At the PBEsol level, Lu4SnSiS2 (I-4m2, no. 119) (fixed Y4SnSiS2 cell) shows a density of electronic states g(E) within roughly 0.2 eV on either side of the Fermi level of 0.215 states/eV per atom.
At the rev-vdW-DF2 level, Co4Ni4N (I4/mmm, no. 139) (+3.6% axial strain along [001] at fixed cross-section) shows a magnetization M of 0.8 μ_B/atom.
At the GW (G0W0@PBE) level, Ba2TlPCl2 (P-6m2, no. 187) (+1.5% (0001) biaxial strain) shows a calculated energy gap of 1.4 eV.
At the GW (G0W0@PBEsol) level, Al7P5As2 (R3m, no. 160) shows a calculated minimum vertical band gap of 2.855 eV.
At the HSEsol level, Ta5VCr2 (I4/mmm) shows a cell volume per atom of 15 Å3/atom.
According to PET-OMat-S (machine-learned potential), ScNbZn4 (F-43m) (remark: without LO-TO splitting) has a highest phonon wavenumber at q = 0 (without LO–TO splitting) of 284 cm^-1.
At the r²SCAN level, Ta3V3N10 (Amm2, no. 38) shows a cell volume per atom of 12 Å3/atom.
According to PBEsol, Ge2Si5 (R3m, no. 160) has a me* of 0.27 m_e.
According to HSE12, NbCu3Al (Cmcm, no. 63) (-0.75% uniaxial deformation along [001]) has a calculated energy gap of 0.0 eV.
At the HSE06 level, Rh3AgCu2Al2 (Pmmm, no. 47) (+1.6% uniaxial deformation along [010]) shows a density of electronic states g(E) within roughly 0.2 eV on either side of the Fermi level of 0.212 states/eV per atom, a strain energy per atom of 2.428 meV/atom and an axial stress under uniaxial loading (tensile positive) of 3.507 GPa.
According to MACE-MPA-0 (machine-learned potential), In2CuCrS4 (Amm2) has a G_Hill of 13.04 GPa, a polycrystalline Young's modulus (Hill) of 36.00 GPa, a VRH Poisson's ratio of 0.380, a polycrystalline longitudinal sound velocity of 4.001 km/s, an aggregate shear-wave velocity VS of 1.759 km/s and a Debye temperature from elastic wave velocities of 206.9 K.
At the WC level, Sc2TeN (P4/mmm, no. 123) shows a calculated energy gap of 0.0 eV.
According to r²SCAN, CoPtIr2Ge2Si6 (Pm, no. 6) (-3% (001) biaxial strain) has a density of electronic states g(E) within roughly 0.4 eV on either side of the Fermi level of 0.268 states/eV per atom, a strain energy per atom of 11.47 meV/atom and an average of the two in-plane principal stresses (tension taken as positive) of -3.686 GPa.
According to MACE-MPA-0 (machine-learned potential), Ge2Bi2Te5 (Cm) (+1.6% biaxial strain in the (100) plane, other dimensions held) has a strain energy per atom of 3.776 meV/atom and an average of the two in-plane principal stresses (tension taken as positive) of 1.076 GPa.
At the HSE12s level, Pb3Mg3S2Se4 (P-3m1) shows a calculated minimum vertical band gap of 1.305 eV.
According to GFN1-xTB (tight binding), BAl6P2As5 (Imm2, no. 44) (-0.5% (001) biaxial strain) has a strain energy per atom of 0.349 meV/atom and an average of the two in-plane principal stresses (tension taken as positive) of -0.546 GPa.
According to r²SCAN, ZrRu3N4 (Cmmm, no. 65) has a density of electronic states g(E) within roughly 0.2 eV on either side of the Fermi level of 0.868 states/eV per atom.
According to PET-MAD-S 1.6 (machine-learned potential), Sr4P2ClI (R-3m, no. 166) has a lowest zone-centre optic mode frequency (negative when imaginary) of 39.27 cm^-1.
According to PBEsol, Ag6Cu (R-3, no. 148) has an elastic stiffness c33 of 193.3 GPa, an elastic stiffness c44 of 27.51 GPa, a VRH Poisson's ratio of 0.385, a polycrystalline longitudinal sound velocity of 3.943 km/s, an aggregate shear-wave velocity VS of 1.703 km/s and a Debye temperature from elastic wave velocities of 227.5 K.
According to LDA, Fe2MnPd (Fm-3m, no. 225) (P = 10 GPa) has a density of electronic states g(E) within roughly 0.2 eV on either side of the Fermi level of 2.244 states/eV per atom, an average vF of 1.719 10⁵ m/s, a spin polarisation in the vicinity of the Fermi level of -12.63 % and a largest atomic spin magnetic moment of 1.965 μB.
According to PET-OMAD-S (machine-learned potential), YSbS (P4/nmm) has a G_Hill of 42.04 GPa, a polycrystalline Young's modulus (Hill) of 106.6 GPa, a highest zone-center phonon frequency of the computed cell of 263.6 cm^-1, a VRH Poisson's ratio of 0.268, a polycrystalline longitudinal sound velocity of 4.766 km/s and an aggregate shear-wave velocity VS of 2.683 km/s.
At the HSE06+BSE level, B5AlN4As2 (R3, no. 146) shows a power reflection coefficient at 589 nm of 22.45 % and a refractive index at 589 nm of 2.801.
According to MACE-MPA-0 (machine-learned potential), MoRuSi (P-6m2) has a cell volume per atom of 14 Å3/atom.
According to HSE06, Cs2InCl5 (P4/mmm, no. 123) (+1% axial strain along [100] at fixed cross-section) has a me* of 0.63 m_e.